formula	case	functional	remark	excess stress per surface in the direction of the 5.06 Å cell edge (positive values tensile) [N/m]	excess stress per surface transverse to the 5.06 Å cell edge (positive values tensile) [N/m]	excess shear stress abs(σ_12) per slab surface (axis 1 along the 5.06 Å lattice vector) [N/m]
vacuum-separated ZrO2 (101) slab containing 8 cation planes and constructed from the non-centrosymmetric orthorhombic structure (space group Pca2_1)	polar axis c, with 3 HF taken up on each face per 37 Å² cell	r2SCAN+rVV10	not checked against measurements; includes the effect of the field from its faces' net charge; it may have no barrier to the lower form; only metastable	-1.41	-1.09	0.57